Calculated properties

crystal & symmetry & functional & hole conductivity effective mass (directional harmonic mean) [m_e] \\
\hline
tetragonal CuInSiSe4 & I-4 & OFR2 & 0.386 \\